crystal & system & method & remark & largest kinetic energy acquired by a recoiling Si atom of the target [eV] & largest kinetic energy acquired by a recoiling O atom of the target [eV] & largest kinetic energy acquired by a recoiling Cl atom of the target [eV] & largest kinetic energy acquired by a recoiling H atom of the target [eV] \\
\hline
(0001) surface of α-quartz SiO₂ with 9.7 geminal silanols per nm², after 6.3 OH/nm² have been substituted by Cl & one impact of a neutral 50 eV Ar atom, straight down the normal, aimed 1.52 Å off the Cl atom sitting 0.7 Å above the top and 1.33 Å off the O atom sitting 2.2 Å below the top, slab at 0 K & r2SCAN molecular dynamics & the total energy wasn't well conserved; one trajectory, not a mean & 3.96 & 10.15 & 5.16 & 0.29 \\